Simulation summary

Formula  Space group  Functional  Lowest optical phonon at the zone centre (negative if imaginary) [cm⁻¹]
CdHg3Se2Te2  R3m  PBEsol  18.22
GeMg2O6Si  P2_1/c  SevenNet-l3i5+D3(BJ) (machine-learned potential)  115.1
Hf3MgPt2  Pmc2_1  MACE-MPA-0 (machine-learned potential)  47.32
Br6MgRbSb  P312  PET-OMat-S (machine-learned potential)  28.67
AsOYZn  R-3m  SevenNet-0 (machine-learned potential)  60.11
AgAlTe2  Pmn21  PBEsol  22.33
half-Heusler HfPbPt  -  PBEsol  131.0
AuGeP2  I-42d  PET-OMat-S (machine-learned potential)  58.63
Al2As3In  Pmn2_1  PBEsol  45.57
HgS2Zn  Pmc2_1  vdW-DF-C09  22.21
BiGaTeO6  P312  PBEsol  105.0
Pt3Te2  R32  PET-MAD-S 1.6 (machine-learned potential)  99.80
AgAlCo2  P3m1  PBEsol  73.69
Ag2GeMgSe4  I-4  PET-OMat-S (machine-learned potential)  25.22
GeS5Sc5  C2/m  PET-OMat-S (machine-learned potential)  122.9
AuBa2  I4/mcm  PET-MAD-S 1.6 (machine-learned potential)  38.33